Simulation summary

PBEsol predicts that orthorhombic LaPTe in Pnma, No. 62 has a bulk modulus B of 66 GPa.
BEEF-vdW predicts that orthorhombic intermetallic Fe₁₃InGa₂ in Amm2, No. 38 (remark: doubtful: it includes the strain energy of another functional's geometry) has a Fe₁₃Ga₃–Fe₁₃In₃ mixing energy (Amm2 endmembers as reference) of 16.24 meV per atom.
r2SCAN gives cubic magnesium antimonide (Mg₇Sb) in Fm-3m, No. 225 a cell parameter a of 8.963 Å.
SOGGA gives the tetragonal intermetallic V₃Al(110) surface in P4/mmm, No. 123 (8.6 Å film) (remark: doubtful: it includes the strain energy of another functional's geometry) a surface energy σ of 2.65 J m⁻².
WC predicts that the orthorhombic ordered In₀.₂Ga₀.₈P₀.₈Sb₀.₂(100) surface in Imm2, No. 44 (6.0 Å film) has an E_vac − E_CBM of 4.69 eV.
PBEsol gives copper substituting for gold (next to 4 Au, 6 Pd and 2 Sc) in monoclinic intermetallic Sc₂Pd₅Au₅ in C2/m, No. 12 (1 in 15) a DOS within ~0.4 eV of EF of 0.321 states/eV per atom.
PBEsol gives the (10-10) facet of hexagonal hafnium chromium phosphide (HfCrP) in P-62m, No. 189 (5.7 Å film) a surface energy σ of 2.60 J m⁻².
r2SCAN predicts that the tetragonal intermetallic Ti₅Mo₃(110) surface in P4/mmm, No. 123 (11.2 Å film) has a DOS within ~0.2 eV of EF of 1.329 states/eV per atom.
r2SCAN predicts that EuRhSi3 in I4mm has a DOS within ~0.2 eV of EF of 0.666 states/eV per atom, a spin polarisation in the vicinity of the Fermi level of 59.63 % and a maximum site-projected spin moment of 6.367 μB.
HSE06 predicts that monoclinic scandium telluride (Sc₃Te₄) in C2/m, No. 12 has a calculated E_gap of 0.00 eV.
mBEEF predicts that the monoclinic Ba₂HgO₂Br₂(010) surface in C2/m, No. 12 (4.2 Å film) has an E_vac − E_CBM of 2.46 eV.
MS-PBEl gives Lu substituting for Sc in SrSc2O4 in Cmcm (1 in 12) (remark: doubtful: it includes the strain energy of another functional's geometry) a substitution energy of 0.25 eV.
PBEsol gives the orthorhombic intermetallic Hf₆VZn₅(010) surface in Cmmm, No. 65 (6.9 Å film) a surface energy σ of 1.85 J m⁻².
SevenNet-0 (machine-learned potential) gives orthorhombic zirconium boride (Zr₃B₄) in Immm, No. 71 a bulk modulus B of 179 GPa.
PBEsol predicts that gallium substituting for aluminum (site 4 of 4) in trigonal intermetallic WMoCuAl₉ in P312, No. 149 (1 in 27) has a DOS within ~0.4 eV of EF of 0.482 states/eV per atom.
LDA gives platinum substituting for rhodium (next to 10 Ir and 2 Rh) in orthorhombic intermetallic Ir₅Rh₃ in Cmmm, No. 65 (1 in 12) a DOS within ~0.4 eV of EF of 1.113 states/eV per atom.